Calculations on a (21-34)-oriented Bi₆TeO₁₂ surface in R-3 (outermost layer 2 O, subsurface 2 O and Bi₆TeO₄) with r²SCAN yield a filled surface states above valence top of 0.42 eV, an empty surface states below conduction bottom of 0.24 eV and a tensile surface stress averaged over directions of 0.8 N/m. With r²SCAN, we obtain for a (001)-oriented inverse spinel magnesium gallate surface in P4₁22 (outermost layer half a layer of Ga, subsurface MgGaO₄) a filled surface states above valence top of 0.17 eV and a tensile surface stress averaged over directions of 1.8 N/m. Calculations on a (10-1)-oriented SrCa(O₂)₂ surface in C2 (outermost layer 2 O, subsurface SrCa) with r²SCAN yield a filled surface states above valence top of 0.10 eV and a tensile surface stress averaged over directions of 1.4 N/m. With r²SCAN, we obtain for a (10-110)-oriented Ba₂CaB₆O₁₂ surface in R-3c (outermost layer O, subsurface O and O) a filled surface states above valence top of 0.87 eV and a tensile surface stress averaged over directions of 0.1 N/m. With r²SCAN, we obtain for a (010)-oriented olivine LiMgAsO₄ surface (outermost layer half a layer of Li, subsurface O) a filled surface states above valence top of 0.67 eV and a tensile surface stress averaged over directions of -0.1 N/m. With r²SCAN, we obtain for a (10-12)-oriented CsTa₃O₆(SeO₃)₂ surface in P-3m1 (outermost layer O, subsurface O and Se) a filled surface states above valence top of 0.73 eV and a tensile surface stress averaged over directions of 1.2 N/m. With r²SCAN, we obtain for a (110)-oriented magnesium nitrate surface in Pa-3 (outermost layer half a layer of O, subsurface half a layer of O and NO) a filled surface states above valence top of 1.01 eV, an empty surface states below conduction bottom of 0.33 eV and a tensile surface stress averaged over directions of 0.5 N/m. With r²SCAN, we obtain for a (100)-oriented Y211 surface in Pnma (outermost layer YO₂, subsurface BaO) a filled surface states above valence top of 0.46 eV and a tensile surface stress averaged over directions of 0.0 N/m. With r²SCAN, we obtain for a (0001)-oriented SrTi(BO₃)₂ surface in R-3 (outermost layer half a layer of Sr, subsurface BO₃) a filled surface states above valence top of 0.20 eV and a tensile surface stress averaged over directions of -3.1 N/m. Calculations on the (010) surface of LiCrSi2O6 in P21/c (ending in half a plane of Li2O4 over CrSi2O2, O, O, O, O, CrSi2O2 and Li2O4) with r²SCAN+U yield a filled surface states above valence top of 0.68 eV, an empty surface states below conduction bottom of 1.67 eV and a tensile surface stress averaged over directions of 1.3 N/m. With r²SCAN+rVV10, we obtain for the (111) surface of Y2MgSe4 in Fd-3m (ending in half a plane of Y over Mg) a filled surface states above valence top of 0.44 eV and a tensile surface stress averaged over directions of 0.1 N/m. Calculations on a (101)-oriented Sr₃InP₃ surface in Pnma (outermost layer Sr (out of SrP), subsurface P (out of SrP) and Sr) with r²SCAN+rVV10 yield a filled surface states above valence top of 0.27 eV, an empty surface states below conduction bottom of 0.23 eV and a tensile surface stress averaged over directions of -0.1 N/m. With r²SCAN, we obtain for a (100)-oriented Li₂SnTeO₆ surface in Pnn2 (outermost layer O, subsurface 2 O) a filled surface states above valence top of 0.65 eV and a tensile surface stress averaged over directions of -0.7 N/m. With r²SCAN, we obtain for a (01-12)-oriented ilmenite-type magnesium metastannate surface (outermost layer 2 O, subsurface MgSn) a filled surface states above valence top of 0.64 eV, an empty surface states below conduction bottom of 0.23 eV and a tensile surface stress averaged over directions of 0.3 N/m. With r²SCAN, we obtain for the (105) surface of Ba4Hf3O10 in I4/mmm (ending in half a plane of Ba2O over O) a filled surface states above valence top of 0.54 eV, an empty surface states below conduction bottom of 1.26 eV and a tensile surface stress averaged over directions of 0.7 N/m. With r²SCAN, we obtain for a (101)-oriented melilite-type Sr₂MgGe₂O₇ surface (outermost layer O (out of GeO), subsurface Sr, O, O, Ge (out of GeO) and O) a filled surface states above valence top of 0.87 eV and a tensile surface stress averaged over directions of 0.2 N/m. Calculations on a (100)-oriented barium thiocyanate surface in C2/c (outermost layer S, subsurface C) with r²SCAN yield a filled surface states above valence top of 0.30 eV and a tensile surface stress averaged over directions of 0.3 N/m. With r²SCAN+rVV10, we obtain for a (010)-oriented NaBr·2H₂O surface in P2₁/c (outermost layer H (out of HO), subsurface O (out of HO) and H) a filled surface states above valence top of 0.17 eV and a tensile surface stress averaged over directions of 0.2 N/m. Calculations on the (01-11) surface of Na2ThF6 in P321 (ending in half a plane of F over F and F) with r²SCAN yield a filled surface states above valence top of 0.64 eV and a tensile surface stress averaged over directions of 0.1 N/m. With r²SCAN, we obtain for a (100)-oriented lithium tetrachlorogallate surface in P2₁/c (outermost layer Cl, subsurface GaCl) a filled surface states above valence top of 0.25 eV and a tensile surface stress averaged over directions of 0.1 N/m. Calculations on the (112) surface of Sr2ZnMoO6 in I4/m (ending in 2 O over O) with r²SCAN yield a filled surface states above valence top of 0.39 eV and a tensile surface stress averaged over directions of 0.3 N/m. With r²SCAN, we obtain for the (201) surface of Zn2HfO4 in C2/m (ending in O over Zn) a filled surface states above valence top of 0.68 eV and a tensile surface stress averaged over directions of 1.3 N/m. With r²SCAN, we obtain for a (100)-oriented LiBeAs surface in P4/nmm (outermost layer half a layer of LiBeAs, subsurface LiBeAs) a filled surface states above valence top of 0.49 eV, an empty surface states below conduction bottom of 0.29 eV and a tensile surface stress averaged over directions of 0.2 N/m. With r²SCAN, we obtain for the (010) surface of YMoN3 in C2/c (ending in 2 N over Y) a filled surface states above valence top of 0.41 eV and a tensile surface stress averaged over directions of 1.8 N/m. With r²SCAN, we obtain for a (201)-oriented La₅O₂NS₄ surface in C2/m (outermost layer S, subsurface O) a filled surface states above valence top of 0.57 eV and a tensile surface stress averaged over directions of -0.1 N/m. Calculations on a (02-21) slab of Li₂(BH₄)(NH₂) in R-3 (outermost layer H, subsurface 2 H) with r²SCAN yield a filled surface states above valence top of 0.72 eV and a tensile surface stress averaged over directions of -0.1 N/m. Calculations on the (11-20) surface of CaLaPS in R3m (ending in CaLaPS over CaLaPS) with r²SCAN+rVV10 yield a filled surface states above valence top of 0.36 eV and a tensile surface stress averaged over directions of 0.7 N/m. Calculations on a (10-1)-oriented Na₃Mn₂SbO₆ surface in C2/m (outermost layer O, subsurface Na₃Mn₂SbO₄) with r²SCAN+U yield a filled surface states above valence top of 0.31 eV, an empty surface states below conduction bottom of 0.36 eV and a tensile surface stress averaged over directions of 1.6 N/m. With r²SCAN+rVV10, we obtain for a (111)-oriented Y₂CdS₄ thiospinel surface (outermost layer half a layer of Y, subsurface Cd) a filled surface states above valence top of 0.19 eV and a tensile surface stress averaged over directions of -0.3 N/m. With r²SCAN+U, we obtain for a (11-20)-oriented GaCr(BO₃)₂ surface in R-3 (outermost layer O, subsurface 2 O) a filled surface states above valence top of 0.26 eV, an empty surface states below conduction bottom of 0.94 eV and a tensile surface stress averaged over directions of 1.5 N/m. With r²SCAN, we obtain for a (010)-oriented Li₅TaO₅ surface in C2/m (outermost layer Li₅TaO₅, subsurface Li₅TaO₅) a filled surface states above valence top of 0.15 eV and a tensile surface stress averaged over directions of 1.8 N/m. Calculations on a (110)-oriented barium magnesium fluoride surface in Cmcm (outermost layer F, subsurface Ba) with r²SCAN yield a filled surface states above valence top of 0.64 eV and a tensile surface stress averaged over directions of 0.4 N/m.